With r2SCAN shifted to the HSE06 gap, we obtain for double perovskite Cs2KAgF6 a static refractive index n(0) of 1.62, an optical permittivity ε_opt of 2.63, an optical constant n at 589 nm of 1.67, an Abbe coefficient of 15, a direct absorption edge (α = 1 μm⁻¹) of 3.09 eV and a calculated blueshift of the absorption onset from the bandgap of 0.00 eV.
Calculations on CsTiSe3 in P-1 with r2SCAN+rVV10 yield a magnitude of C_Q(Ti) of 12.6 MHz and a highest NQR transition frequency for Ti of 2.56 MHz.
Calculations on MgMnPt6 in P4/mmm, tetragonal with r²SCAN yield a mean atoms-in-molecules (AIM) charge on Mg of 1.66 e, a mean atoms-in-molecules (AIM) charge on Mn of 1.13 e and a mean atoms-in-molecules (AIM) charge on Pt of -0.47 e.
With r²SCAN, we obtain for Ni2RhGa in P4/mmm, tetragonal a G of 68.0 GPa, a Young's modulus (Y) of 184 GPa, a Poisson ratio (ν) of 0.35, a crystallographic density D_x of 9.92 g/cm^3, a hydrostatic bulk modulus of 202 GPa and a universal anisotropy factor A_U of 4.6.
With r²SCAN, we obtain for Ti3B3N in Cmcm, orthorhombic a mean atoms-in-molecules (AIM) charge on Ti of 1.57 e, a mean atoms-in-molecules (AIM) charge on B of -0.94 e and a mean atoms-in-molecules (AIM) charge on N of -1.88 e.
With r2SCAN+rVV10 shifted to the HSE06 gap, we obtain for K2Y2TiS6 in C2/m, monoclinic a calculated blueshift of the absorption onset from the bandgap of 0.30 eV, a direct absorption edge (α = 10 μm⁻¹) of 2.64 eV, an optical absorption coefficient for vertical transitions at a wavelength of 589 nm of 0.00 per μm and a photovoltaic efficiency limit of a 0.5 μm film from direct optical transitions of 10.9 %.
Calculations on lammerite-β (Cu3(AsO4)2) in P21/c, monoclinic with r2SCAN+U yield a largest sphere-integrated spin magnetic moment of 0.74 Bohr magnetons and a min E(other magnetic orders) − min E(altermagnetic orders) of -2.2 meV per magnetic atom.
Calculations on Cu4Au11Zn9 in Cmmm, orthorhombic with r²SCAN yield an E_form of -0.16 eV per atom.
With r2SCAN + spin-orbit coupling, we obtain for BaMg2As2 in Pnma a r2SCAN-calculated gap including spin-orbit effects of 1.41 eV.
With r²SCAN, we obtain for Zn2In2Sn in P4/mbm, tetragonal an electron occupation of the 5s subshell per tin atom of 1.6, an occupied Sn 5s band center relative to the Fermi level of -6.82 eV, an electron occupation of the 5p subshell per tin atom of 2.7 and an occupied Sn 5p band center relative to the Fermi level of -3.26 eV.
Calculations on LiMoSiO4 in Cmcm, orthorhombic with r2SCAN+U yield an E_above_hull of 0.0 meV/atom and a crystallographic density D_x of 4.41 g/cm^3.
Calculations on K2TlCrCl8 in P2/m, monoclinic with r2SCAN+U+rVV10 yield a cell volume per atom of 27.6 Å3/atom.
With r²SCAN, we obtain for NiPd in Pmma, orthorhombic a nearest-neighbour Ni–Pd distance of 2.57 Å.
Calculations on Y5BiTe4 in I4/mmm, tetragonal with r2SCAN+rVV10 yield a L* (CIELAB colour) of 52, a color coordinate a* of 6, a CIE 1976 b* coordinate of -5 and a C* of 8.
With r²SCAN, we obtain for Ag2MgHgCl6 in R3 an E_form of -1.10 eV per atom.
With r2SCAN+rVV10, we obtain for Ba2MnSe3 in Cmcm, orthorhombic a calculated band-gap energy of 1.82 eV.